Sc4CuAuAg6 in I4mm, tetragonal
functional: PET-OMat-S (machine-learned potential)
average volume per atom: 18.5 Å^3/atom